Calculated properties

formula  symmetry  system  functional  remark  result
Si  -  defect pair of a Si vacancy and substitutional Ge, charge +1, spin 1/2, about Cs symmetry, nucleus: Si with 3 Si at 2.34 to 2.37 Å, 3.86 Å from the atom with the most spin, mean of 2 alike  HSE06  sensitive to the k-mesh  net spin on the atom (in its Voronoi cell) 0.022 electrons; net s spin on the atom (in its PAW sphere) 0.003 electrons; net p spin on the atom (in its PAW sphere) 0.004 electrons; net d spin on the atom (in its PAW sphere) 0.001 electrons
clean W(110)  -  reaction MoCl5 → MoCl4* + Cl* at a full inhibitor layer of 1,3-diisopropylimidazol-2-ylidene (bound by IiPr → C9H15N2* + ½ H2; 1.3 per nm²), 10 Pa gas pressure, 1.48 nm² cell  transition-state theory on r2SCAN+rVV10  not checked against measurements; an unconfirmed saddle; the inhibitors move aside, over an unknown barrier; with estimated vibrations  Arrhenius activation energy of the reaction from the adsorbed state (400 °C) 0.16 eV; log10 of the prefactor of the reaction from the adsorbed state in s⁻¹ (400 °C) 13.2; log10 of the rate constant of the reaction from the adsorbed state in s⁻¹ (400 °C) 12.0; log10 of the reaction probability per collision (400 °C) 0.0
an O vacancy with added N near the interface of amorphous Al2O3 on bixbyite In2O3(001)  -  5.2 Å into the amorphous Al2O3 from interface 1  HSE06  one site in one model; the defect moves or rebonds away from this site; not checked against measurements  binding energy (positive if bound) relative to a free N atom (Fermi level at the CBM of bixbyite In2O3) 5.13 eV
gaseous Si(OMe)(OEt)  -  name: ethoxo(methoxo)silicon  ωB97X-D3(BJ)  -  Hirshfeld charge on the Si atom 0.27 e; Hirshfeld charge on the methoxo ligand -0.14 e; Hirshfeld charge on the ethoxo ligand -0.13 e
zinc-blende CdS  F-43m, no. 216  C at an interstitial site  DD-RSH-CAM  -  distance from the C atom to its nearest neighbour, S (charge +4) 1.71 Å; distance from the C atom to its nearest neighbour, S (charge +3) 1.74 Å; distance from the C atom to its nearest neighbour, S (charge +1) 1.59 Å; distance from the C atom to its nearest neighbour, S (charge 0) 1.66 Å
CH3CO(ads) → CH3(ads) + CO(ads) on Ni(111)  -  -  r2SCAN+rVV10//rev-vdW-DF2  not checked against measurements  reaction energy (each species adsorbed separately) -0.72 eV
reaction Al(CH3CH(CH2)CH3)(EtCp)* → Al(CH3CH(CH2)CH3)* + (EtCp)* on Al/Ni-terminated NiAl(110)  -  -  harmonic transition-state theory on optB88-vdW//rev-vdW-DF2  the same calculation in rev-vdW-DF2 missed its lab check on barriers  log10 of the forward rate constant in s⁻¹ (200 °C) 6.7; log10 of the forward rate constant in s⁻¹ (300 °C) 7.7; log10 of the forward rate constant in s⁻¹ (400 °C) 8.4; log10 of the backward rate constant in s⁻¹ (300 °C, per site at unit coverages) 9.6
CH2CHC(CCH)CHC* on Ru(10-15)  -  -  r2SCAN+rVV10//rev-vdW-DF2  the same calculation in rev-vdW-DF2 missed its lab check  formation energy (against CH4(g) and H2(g)) 6.31 eV
clean (110)-oriented RuAl surface  -  surface Al atom (bonded to 6 Ru and 3 Al, and to Si of the adsorbate; 0.1 Å below the adsorbate-free surface's top heavy atom; one of 2 alike) beside intact adsorbed SiH3, surface coverage 1.00 nm⁻²  r2SCAN ΔSCF on r2SCAN+rVV10 geometries  its lab check passed, but had no case like this; partly dissociated, with a bond stretched by over 18%; its calibration, in a metal, may not carry over; at best metastable, as a reacted form is lower  core-level Al 2p3/2 binding energy (from the Fermi level, calibrated to one measured line) 71.64 eV
amorphous oxide with a metal composition of In:Ga:Zn = 2:3:1  -  Ga atom (bonded to 5 O; 2.56 Å from the defect) at interstitial H (charge -1; as a hydroxyl; nearest metals Zn at 2.5 Å, Ga at 2.5 Å, Ga at 2.6 Å, Ga at 2.8 Å and Ga at 3.2 Å)  LAK on r2SCAN geometries  such values missed their lab check; a learned potential made the glass; metals trap two of the electrons, and in HSE06 such forms are almost never as stable as charge +1  quadrupole coupling C_Q of ⁷¹Ga -7.6 MHz
alpha-quartz SiO2  -  defect pair of F at an interstitial site and a C dopant on an O site, lowest formation energy configuration for each q  HSE06  the supercell may bias an open shell's anisotropy; not checked against measurements  transition level above the valence band top at a hydrostatic volume change of -1.5% (+1/0) 2.359 eV; transition level above the valence band top at a hydrostatic volume change of +1.5% (+1/0) 2.322 eV; transition level above the valence band top at -2% biaxial strain in the (001) plane (+1/0) 2.418 eV; transition level above the valence band top at +2% biaxial strain in the (001) plane (+1/0) 2.265 eV; transition level above the valence band top at -1% strain under uniaxial stress along [100] in the most favourable orientation (+1/0) 2.348 eV; transition level above the valence band top at +1% strain under uniaxial stress along [100] in the most favourable orientation (+1/0) 2.306 eV
polar-face SiO2/4H-SiC interface model 4  -  C atom (bonded to 2 H at 1.08 to 1.09 Å and 2 C at 1.60 Å; bonded to the added H; 0.6 Å into the 4H-SiC from the interface at the Si face (0001) of 4H-SiC) at a regular C-C bond with added H (charge -1; 0.5 Å into the 4H-SiC from the interface at the Si face (0001) of 4H-SiC) in a stack  HSE06  one small model of the interface; the named bond stays whole, and another breaks  intrinsic-atomic-orbital (IAO) charge of C (ground state) -0.30 e
gaseous Ta(OEt)4  -  name: tetraethoxotantalum  ωB97M-V without VV10//ωB97X-D3(BJ)  -  dipole moment 1.79 D
beta-Si3N4  P63/m  vacancy of N next to a vacancy of Si, charge 0, spin 1/2, on the N site with 3 Si at a mean 1.73 Å, about Cs symmetry  r2SCAN on HSE06 geometries  -  net spin on all the N atoms 0.99 electrons; net spin on all the Si atoms 0.01 electrons
polar orthorhombic (Pca21) HfO2 with Al on 6.25% of the cation sites and Nb on 6.25% of the cation sites  -  stress-free, one quasi-random Hf28Al2Nb2O64 cell  LDA  -  mean static permittivity (at fixed strain) 22.1; static permittivity along the long axis a (at fixed strain) 19.2; static permittivity along b (at fixed strain) 24.3; static permittivity along the polar axis c (at fixed strain) 22.7
GaMe3 adsorbed on hydroxylated monoclinic HfO2(001), with 7.6 bridging OH per nm²  -  coverage 0.95 × 10¹⁴ cm⁻², molecular state  r2SCAN+rVV10  -  deformation energy of the surface 0.22 eV; deformation energy of the adsorbate 0.35 eV; interaction energy of the deformed adsorbate and surface -1.75 eV; nonlocal dispersion term of the adsorption energy -0.44 eV